DFT results

Calculations on Al/Sc-terminated Al3Sc(111) with one Sc atom 2.6 Å below the surface replaced by Zn with rev-vdW-DF2 yield a height of Zn above the clean surface's top atoms of -2.30 Å, a displacement of Zn from the lattice site of 0.29 Å, a distance from Zn to the nearest Al of 2.82 Å, a Bader charge of Zn of -0.37 e and a largest displacement of a host atom of 0.07 Å.